First-principles data

At the rev-vdW-DF2//r2SCAN+rVV10 level, the reaction SiH3* → SiH2* + H* (decomposition of an adsorbed fragment; the group's H moves to a surface Ge atom that is three or more bonds from its site, and its Si atom bonds to a surface Ge atom that is two bonds from its site) at the two atoms of one dimer (Ge-SiH3 and Ge-H) on otherwise clean Ge(001)-2×1 under +1.5% in-plane strain (in-plane supercell area 2.64 nm²) (remark: r2SCAN+rVV10 missed its lab check on barriers; a lower path may exist; other bonds change too; the products lie above the transition state; the saddle covers only part of the step) shows an energy barrier of 1.26 eV.

According to rev-vdW-DF2//r2SCAN+rVV10, the etch step (*O)SiF3 + HF(g) + NH3(g) → *OH + NH3(g) + SiF4(g) (HF breaking the last Si-O back bond, with NH3 as the proton's relay; once the site has reacted with 1 HF) on hydroxylated α-quartz SiO2(0001) with 9.7 geminal silanols per nm² (1.44 nm² slab cell) (remark: r2SCAN+rVV10 missed its lab check on barriers; a barrierless path may exist; a lower path may exist) has an activation barrier from an intermediate of 1.35 eV, a transition-state energy vs. reactants at infinite separation of -0.33 eV, a reverse activation barrier relative to the adsorbed products of 1.02 eV and a highest overall barrier between any state and a later state, with the desorption step counted of 1.35 eV.

According to HSE06-D3(BJ)//r2SCAN+rVV10 with a CCSD(T) cluster correction, the etch step (*N)2(*NH)SiH + HF(g) + NH3(g) → (*N)2SiHF···*NH2 + NH3(g) (HF adding across the Si-N back bond (to *NH), with NH3 as the proton's relay) on β-Si3N4(0001) at 6.0 Si-H/nm² plus 6.0 NH/nm² (A_cell = 1.50 nm²) (remark: r2SCAN+rVV10 missed its lab check on barriers) has an activation energy from the adsorbed state of 1.21 eV, a relative TS energy (separated reactants = 0) of 0.22 eV, an Ea,rev (from adsorbed products) of 0.28 eV and a maximum energy increase from any state to any later state along the reaction path, counting desorption of 1.21 eV.

At the r2SCAN+rVV10 level, the etch step (*Si)2(*SiH)Si• + FNO(g) → (*Si)2(*SiH)SiF + NO(g) (the dangling bond taking F from FNO) on Si(100)-(2×1), with one H on each dimer atom (1.18 nm² cell) (remark: this method missed its lab check on barriers; no saddle was found; semilocal DFT tends to lower or remove radicals' barriers) shows an E_act (measured from the beginning of the reaction pathway) of 0.00 eV.